Simulation summary

r2SCAN gives ZrMnAs [P-62m] a root-mean-square Fermi velocity of 2.49 10⁵ m/s and an excess of the majority spin's squared plasma frequency over the minority's of 0.0 eV².

r2SCAN gives Ni11P4 [P1, No. 1] a root-mean-square Fermi velocity of 2.33 10⁵ m/s.

r2SCAN predicts that Zr3Tc2Ge3 [Cmcm] has a root-mean-square Fermi velocity of 2.28 10⁵ m/s.

r2SCAN predicts that CaSc3O4 [Pm-3m] has a root-mean-square Fermi velocity of 7.03 10⁵ m/s.